{"compound": "rhombohedral RhYBa3O6", "space_group": "R-3c", "method": "DFT-r2SCAN", "bulk-to-shear modulus ratio": 2.01, "longitudinal wave velocity [km s⁻¹]": 5.26, "transverse sound velocity [km s⁻¹]": 2.88, "average acoustic velocity [km s⁻¹]": 3.21, "Debye temperature [K]": 379, "κ_min [W/mK]": 0.96}
{"compound": "tetragonal AgPdSrGe2", "space_group": "I-4m2", "method": "DFT-r2SCAN", "volume-normalized absorption cross section of a small nanosphere in water (400–700 nm) [μm²/μm³]": 24, "volume-normalized absorption cross section of a small nanosphere in water (700–1350 nm) [μm²/μm³]": 9.1}
{"compound": "Ti4AlC2P", "space_group": "P-6m2", "method": "DFT-r2SCAN", "phosphorus electric field gradient (Vzz) [×10²¹ V/m²]": -3.74, "P quadrupolar asymmetry parameter ηQ": 0.00}
{"compound": "hexagonal Nb4SnC2Bi", "space_group": "P-6m2", "method": "DFT-r2SCAN", "(ρλ)_max (worst transport axis) [×10⁻¹⁶ Ω m²]": 21.1}
{"compound": "cubic GaRuCoHf", "space_group": "F-43m", "method": "DFT-r2SCAN", "hafnium 5d occupation number per atom": 3.0, "centroid of the occupied Hf 5d PDOS (EF = 0) [eV]": -3.13, "cobalt 3d occupation number per atom": 7.9, "centroid of the occupied Co 3d PDOS (EF = 0) [eV]": -1.97, "ruthenium 4d occupation number per atom": 7.5, "centroid of the occupied Ru 4d PDOS (EF = 0) [eV]": -2.71}
{"compound": "Ni2PdSn", "space_group": "Fm-3m", "method": "DFT-r2SCAN", "CIELAB lightness": 78, "color coordinate a*": 4, "color parameter b*": 9, "chroma (C*ab)": 10}
{"compound": "MgZr4(PO4)6", "space_group": "Pc", "method": "r2SCAN with spin–orbit coupling", "valence-band spin splitting [meV]": 0.00, "magnitude of the conduction-band spin splitting [meV]": 9, "linear spin-splitting coefficient of the conduction band [eV Å]": 0.06}
{"compound": "monoclinic CrK3S3", "space_group": "C2/m", "method": "r2SCAN+rVV10 shifted to the HSE06 gap", "refractive index at 589 nm for light polarized at 45° to a": 1.74, "index of refraction at 589 nm for light polarized 33° from the c-axis": 1.85, "refractive index n along [010] at λ = 589 nm": 1.92}